DFT results

Compound & Symmetry & Case & Theory & Remark & Calculated energy gap [eV] \\
\hline
ScSi2 & Cmcm & +1.5% shear strain between [010] and [100] & HSE & - & 0.0 \\
HfSn3O8 & P422 & - & HSE & - & 3.2 \\
NaSrHgBi & F-43m & - & HSE & - & 0.6 \\
MnFe8Pt3Pd4 & P4mm & cell parameters taken from MnFe8Co3Pd4 & HSE12s & doubtful: it relaxed to a cell whose proportions differ from the given one's by over 8% & 0.0 \\
In4SeS & R-3m & pressure: 2 GPa & HSE & - & 0.0 \\
In4AlP4As & R3m & - & WC & - & 0.5 \\
B4P3As & P3m1 & - & GFN1-xTB (tight binding) & - & 2.4 \\
Pb4CuSe2Te3 & I4mm & - & r²SCAN & - & 0.0 \\